Simulation summary

rev-vdW-DF2 predicts that N$_2$ adsorbed on Mo(110) already carrying 10.7 F adatoms per square nanometre (slab cell with a surface area of 1.12 nm²) (remark: the layer rearranges into a higher form than its reference, and a lower one may exist; the layer has a lower arrangement that the search missed) has a shortest bond from adsorbate N to surface Mo of 2.06 Å and a N-N bond length within the adsorbate of 1.33 Å.